Simulation summary

an O vacancy with added N near the interface of amorphous HfO2 on amorphous In2O3 (1.0 Å into the amorphous HfO2 from interface 1) was studied in r2SCAN meta-GGA (remark: one site in one model; the defect moves or rebonds away from this site; includes a wider rearrangement of the stack; the same calculation in HSE06 missed its lab check), where its transition level above valence band of amorphous In2O3 (+5/+4) equals 0.55 eV and its transition level above valence band of amorphous In2O3 (+4/+2) equals 1.01 eV.